We ran DFT (PBEsol) on Zr substituting for Sc in NaScO2 (I41/amd) (1 in 8) and found that its substitutional energy is 1.5 eV.

We ran DFT (r2SCAN) on substitutional I on the Te site (I_Te) (site 2 of 3) in monoclinic Zn₄Cd₂S₃Te₃ (Cm) (1-in-9 replacement) and found that its substitutional energy is 1.0 eV.

We ran DFT (PBEsol) on Pb substituting for Al (next to 4 Al and 10 Li) in Li5Al4 (P-3m1) (1 in 16) and found that its substitutional energy is 0.3 eV.

We ran AM05 on substitutional Pb on the Ba site (Pb_Ba) in orthorhombic Ti₂CaBaO₆ (Amm2) (1-in-4 replacement) (remark: doubtful: it includes the strain energy of another functional's geometry) and found that its substitutional energy is 4.0 eV.

We ran SevenNet-0 (machine-learned potential) on substitutional Cl on the O site (Cl_O) in orthorhombic Ba₂OI₂ (Ibam) (1-in-10 replacement) and found that its substitutional energy is 0.4 eV.

We ran DFT (r2SCAN) on Ta substituting for Mo in WMoO6 (P4cc) (1 in 4) (remark: doubtful: it includes the strain energy of another functional's geometry) and found that its substitutional energy is -1.2 eV.

When substitutional As on the S site (As_S) (site 2 of 3) in trigonal ordered SnS₁.₅Te₀.₅ (P3m1) (1-in-12 replacement) is calculated with optB88-vdW, the substitutional energy is 1.3 eV.

When substitutional H on the O site (H_O) in rutile OsO₂ (1-in-16 replacement) is calculated with DFT (PBEsol), the substitutional energy is 3.2 eV.

We ran DFT (PBEsol) on substitutional N on the Ge site (N_Ge) in rhombohedral ordered Ge₀.₁₂₅Si₀.₈₇₅ (R3m) (1-in-4 replacement) and found that its substitutional energy is 1.1 eV.

We ran DFT (PBE) on substitutional Bi on the Pb site (Bi_Pb) in rhombohedral PbGeSTe (R3m) (1-in-7 replacement) (remark: doubtful: it includes the strain energy of another functional's geometry) and found that its substitutional energy is 1.2 eV.

When substitutional Y on the Zr site (Y_Zr) (site 2 of 2) in tetragonal ordered Hf₀.₂₅Zr₀.₇₅O₂ (P4̄m2) (1-in-12 replacement) is calculated with MACE-MPA-0 (machine-learned potential), the substitutional energy is 1.0 eV.

When substitutional Sb on the Sn site (Sb_Sn) in monoclinic SnTiS₂Se₂ (P2/m) (1-in-4 replacement) is calculated with PET-OMat-S (machine-learned potential) (remark: doubtful: it includes the strain energy of another functional's geometry), the substitutional energy is 0.4 eV.

When substitutional P on the O site (P_O) in rutile RuO₂ (1-in-16 replacement) is calculated with SevenNet-l3i5 (machine-learned potential), the substitutional energy is 2.5 eV.

We ran MACE-MPA-0 (machine-learned potential) on Al substituting for Mg in perovskite KMgF3 (Pm-3m) (1 in 7) and found that its substitutional energy is 1.5 eV.

We ran MACE-MPA-0+D3(BJ) (machine-learned potential) on substitutional Ge on the Si site (Ge_Si) in monoclinic SnMg₂SiN₄ (C2) (1-in-4 replacement) and found that its substitutional energy is 2.4 eV.

We ran DFT (PBE) on substitutional Cl on the O site (Cl_O) (site 1 of 2) in rhombohedral AlGaO₃ (R32) (1-in-24 replacement) (remark: doubtful: it includes the strain energy of another functional's geometry) and found that its substitutional energy is 6.4 eV.

We ran PET-OMat-S (machine-learned potential) on substitutional As on the Si site (As_Si) (site 5 of 7) in monoclinic ordered Ge₀.₃Si₀.₇ (Cm) (1-in-21 replacement) and found that its substitutional energy is 0.4 eV.

When substitutional Mg on the Li site (Mg_Li) in hexagonal LiNa₂SbO₄ (P6̄m2) (1 in every 4, with -1% equibiaxial strain parallel to (0001) in the ordered crystal's frame) is calculated with DFT (PBEsol), the substitutional energy is -2.1 eV.

We ran PBE+D3(BJ) on substitutional vanadium on the Mo site (next to 4 S and 2 Se) in monoclinic Mo₄S₄SeTe₃ (Cm) (1-in-8 replacement) and found that its substitutional energy is -0.3 eV.

We ran DFT (LDA) on Zr substituting for Hf in rock-salt HfC (Fm-3m) (1 in 16) (remark: doubtful: it includes the strain energy of another functional's geometry) and found that its substitutional energy is 0.2 eV.

When O substituting for N (site 2 of 5) in Ga6N5P (P3m1) (1 in 15) is calculated with vdW-DF-C09 (remark: doubtful: it includes the strain energy of another functional's geometry), the substitutional energy is -0.5 eV.

When Re substituting for Nb in WNbSi4 (C2/m) (1 in 6) is calculated with MACE-MPA-0 (machine-learned potential), the substitutional energy is 0.3 eV.

When Br substituting for Te (site 2 of 4) in Sb2SeTe2 (P1) (1 in 12) is calculated with PBE+D3(BJ) (remark: doubtful), the substitutional energy is -0.4 eV.

When Al substituting for Sn in SnSi5C6 (P3m1) (1 in 4) is calculated with PBEsol+D3 (remark: doubtful: it includes the strain energy of another functional's geometry), the substitutional energy is -2.1 eV.